First-principles data

Mo3N4 [No. 51] by r2SCAN meta-GGA -> largest atom-resolved magnetic moment 0.60 μB, saturation magnetisation μ_0M_s 0.00 T, magnitude of the spin polarization at the Fermi level 0.00 %, energy gain of the FM state over the most stable alternative spin configuration -30.4 meV per magnetic atom
Ti7MnC8 [No. 225] by r2SCAN meta-GGA -> largest atom-resolved magnetic moment 2.48 μB, saturation magnetisation μ_0M_s 0.20 T, magnitude of the spin polarization at the Fermi level 16 %, energy gain of the FM state over the most stable alternative spin configuration 13 meV per magnetic atom
Ga2SiTe5 [No. 36] by r2SCAN+rVV10 -> atomic volume 31.4 Å³/atom
MoCrB4 [P3m1] by r2SCAN meta-GGA -> atomic volume 8.5 Å³/atom
Lu2FeCoC2 [No. 47], double counting: fixed, bands: r2scan, kelvin: 600 by r2SCAN+DMFT at 600 K with a fixed double counting -> spectral weight on magnetic ions normalised to the total at the poorer edge of the DMFT energy gap, assigned 0 if there is no gap or a broad band sets it 0.00 %
Al2Sn2O5 [No. 4] by r2SCAN+rVV10 -> ΔEf -2.48 eV atom⁻¹
GaTi4N3 [No. 194] by PBEsol+DMFT at 600 K with a fixed double counting, paramagnetic -> DMFT gap in the paramagnetic phase 0.0 eV, DMFT mass enhancement 1.18, DMFT Sommerfeld coefficient per mole of formula units 3.6 mJ/(mol K²), maximum root-mean-square z component of the instantaneous local moment in DMFT 1.55 μB, largest long-lived local moment of the paramagnet along a single axis from dynamical mean-field theory 0.06 μB
Sr2AuHg [No. 225] by r2SCAN+rVV10 -> ρ 8.32 g/cm³, energy relative to competing phases 56 meV per atom, cohesive energy 2.74 eV atom⁻¹, electronic DOS g(EF) 0.78 per eV per atom
Bi2RuO6 [No. 15] by HSE06 hybrid DFT -> theoretical Eg 1.71 eV
NaLiB4O7 [Fdd2] by HSE06 hybrid DFT -> theoretical smallest direct gap 7.87 eV
Mg2Pd3Ti2O12 [No. 10] by r2SCAN+U -> modulus of rigidity 39 GPa, Young's modulus E 99 GPa
CoHfS3 [No. 11] by r2SCAN+rVV10 -> ρ 5.35 g/cm³, energy relative to competing phases 33 meV per atom, cohesive energy 5.43 eV atom⁻¹
VSe2 (vanadium(IV) selenide) [No. 205] by HSE06 hybrid DFT -> theoretical smallest direct gap 1.67 eV
Sc2IrO5 [No. 9] by HSE06 hybrid DFT -> net spin moment 0.00 μB per atom
Rb3LiGe2Si2 [No. 62], (011) facet by r2SCAN meta-GGA (remark: perhaps lowered by a distortion) -> surface energy γ 0.33 J m-2
CaGa2As2 [No. 166] by r2SCAN+rVV10 -> ΔEf -0.77 eV atom⁻¹
NiSnTe3 [No. 2] by r2SCAN+rVV10 -> atomic volume 27.5 Å³/atom
SrHf2CoP4 [R3m] by r2SCAN meta-GGA -> ΔEf -1.10 eV atom⁻¹
Zr2SnO5 [No. 11] by r2SCAN+rVV10 -> net spin moment 0.00 μB per atom
V4Ni5 [I4/mmm] by r2SCAN meta-GGA -> atomic volume 11.6 Å³/atom
Pd3Ge2O5 [No. 31] by r2SCAN meta-GGA -> ρ 8.15 g/cm³, energy relative to competing phases 161 meV per atom, cohesive energy 4.47 eV atom⁻¹, electronic DOS g(EF) 0.36 per eV per atom
Zr2SiSe6 [No. 2] by r2SCAN+rVV10 -> net spin moment 0.00 μB per atom
Sm2CrNiSi4 [No. 59], (103) facet by r2SCAN meta-GGA -> electron work function 3.49 eV
SrCoMnN2 [Cmcm] by r2SCAN meta-GGA -> atomic volume 13.8 Å³/atom
CsPt2Ge2 [No. 69] by r2SCAN meta-GGA -> theoretical Eg 0.00 eV
FeRu5Al4 [No. 123] by r2SCAN meta-GGA -> theoretical Eg 0.00 eV
BaDyFe4O7 [No. 1] by r2SCAN+U+rVV10 (remark: 4f levels left out) -> theoretical smallest direct gap 1.68 eV
NiBSb2 [No. 139] by r2SCAN+rVV10 -> atomic volume 18.5 Å³/atom
Sr2HfS4 [No. 55] by a learned potential, quasi-harmonic to first order, on a structure that the potential relaxed and DFT didn't -> orientationally averaged coefficient of linear thermal expansion α at 300 K from a machine-learned interatomic potential 12.9 ×10⁻⁶ K⁻¹, mean αL (ML potential, 300–1000 K) 13.5 ×10⁻⁶ K⁻¹, average Grüneisen parameter at 300 K from a machine-learning potential 1.49, thermal pressure coefficient αK_T at 300 K (MLIP) 2.33 MPa/K, MLIP-predicted coefficient of thermal expansion αa at 300 K 9.9 ×10⁻⁶ K⁻¹, coefficient of thermal expansion in the b direction at 300 K calculated with a machine learning interatomic potential 15.9 ×10⁻⁶ K⁻¹
Ni3GaSi2 [P6/mmm], (10-10) surface, no spin by r2SCAN meta-GGA -> surface energy γ 1.68 J m-2
HfTa2C2 [No. 166], no spin by r2SCAN meta-GGA -> ΔEf -0.86 eV atom⁻¹
Y2ZnRuO6 [No. 14] by r2SCAN meta-GGA -> theoretical smallest direct gap 0.50 eV